DFT results

| Crystal | Case | Functional | Remark | Mean ICOHP of the intact back bonds to O after the modification (lifted surface Ga bonded to 3 Cl of the added atoms) [eV] |
|---|---|---|---|---|
| rearranged, otherwise clean β-Ga2O3(010) slab with HCl adsorbed at an areal density of 10.2 nm⁻² | lateral cell area of 1.37 nm² | r2SCAN+rVV10 | a rebuilt layer, which a real surface needn't reach; from a provisional projection | -4.94 |